Pt₂GeSi in Pmn2₁ by PET-OMAD-S (machine-learned potential) (remark: without LO-TO splitting) => top zone-centre optical mode 392 cm⁻¹
Ni₂GeSi in Pmn2₁ by MACE-MPA-0 (machine-learned potential) (remark: without LO-TO splitting) => top zone-centre optical mode 355 cm⁻¹
Al₄AgCo in R3̄m by DFT (PBE) (remark: without LO-TO splitting) => top zone-centre optical mode 330 cm⁻¹
Y2ScInN4 in R-3m by PET-OMAD-S (machine-learned potential) (remark: without LO-TO splitting) => top zone-centre optical mode 591 cm⁻¹
Zr₂HfN₃ in I4/mmm by DFT (PBE) (remark: without LO-TO splitting) => top zone-centre optical mode 498 cm⁻¹
Mo₄W₃ in C2/m by MACE-MPA-0 (machine-learned potential) (remark: without LO-TO splitting) => top zone-centre optical mode 236 cm⁻¹
PdFe in P6₃/mmc by SevenNet-0 (machine-learned potential) (remark: without LO-TO splitting) => top zone-centre optical mode 236 cm⁻¹
NiPdGe₂ in Pmn2₁ by SevenNet-0 (machine-learned potential) (remark: without LO-TO splitting) => top zone-centre optical mode 229 cm⁻¹